Simulation summary

hexagonal GaP (gallium monophosphide) (space group P63mc, hexagonal), wurtzite-type, stretched along [0001] with transverse and shear stresses relaxed to zero by DFT-r2SCAN => lateral strain ε_lat normal to the plane containing the load axis and [2-1-10] at 1% longitudinal tensile strain -0.2 %, lateral strain ε_lat normal to the plane containing the load axis and [2-1-10] at 2.5% longitudinal tensile strain -0.4 %, lateral strain ε_lat normal to the plane containing the load axis and [2-1-10] at 5% longitudinal tensile strain -0.6 %, lateral strain ε_lat normal to the plane containing the load axis and [2-1-10] at 7.5% longitudinal tensile strain -0.9 %, lateral strain ε_lat normal to the plane containing the load axis and [2-1-10] at 10% longitudinal tensile strain -1.0 %, lateral strain ε_lat normal to the plane containing the load axis and [2-1-10] at 12.5% longitudinal tensile strain -1.1 %